amorphous SiO2 with 4.1 OH/nm², bis(cyclopentadienyl)dimethylhafnium adsorbed on a full inhibitor layer of trimethoxy(propyl)silane (bound by Si(nPr)(OMe)3 + H* → SiC5H13O2* + CH4O; 2.8 per nm²), A = 1.45 nm² per cell
functional: HSE06-D3(BJ)//r2SCAN+rVV10
remark: not checked against measurements; one patch of a glass that a learned potential made; the slab has a lower form
molecular adsorption energy, E(surface + molecule) − E(surface) − E(molecule): -0.64 eV

clean TiN (100) facet, MoF6 adsorbed on a full inhibitor layer of 3-hexyne (bound by hexyne → C6H9* + ½ H2; 2.8 per nm²), A = 1.78 nm² per cell
functional: optB88-vdW//r2SCAN+rVV10
remark: not checked against measurements; its electronic state is in doubt
molecular adsorption energy, E(surface + molecule) − E(surface) − E(molecule): -3.24 eV

bare tungsten(110), HfI4 adsorbed on a full inhibitor layer of butanal (bound by butanal → C4H7O* + ½ H2; 4.0 per nm²), A = 1.48 nm² per cell
functional: rev-vdW-DF2//r2SCAN+rVV10
remark: not checked against measurements
molecular adsorption energy, E(surface + molecule) − E(surface) − E(molecule): -0.34 eV

bare ruthenium(0001), tetrakis(dimethylamido)hafnium adsorbed on a full inhibitor layer of benzaldehyde (bound by benzaldehyde → C7H5O* + ½ H2; 2.5 per nm²), less one molecule per cell,, A = 1.57 nm² per cell
functional: rev-vdW-DF2//r2SCAN+rVV10
remark: not checked against measurements; the inhibitors move aside, over an unknown barrier
molecular adsorption energy, E(surface + molecule) − E(surface) − E(molecule): -0.69 eV

a-Si3N4 with an areal density of 4.3 per nm² for NH2 and 4.3 per nm² for NH, HfCl4 adsorbed on a full inhibitor layer of trichloro(propyl)silane (bound by Si(nPr)Cl3 + H* → SiC3H7Cl2* + HCl; 2.6 per nm²), less one molecule per cell,, A = 1.16 nm² per cell
functional: ωB97M-V//r2SCAN+rVV10
remark: not checked against measurements; one patch of a glass that a learned potential made; the slab has a lower form
molecular adsorption energy, E(surface + molecule) − E(surface) − E(molecule): -0.62 eV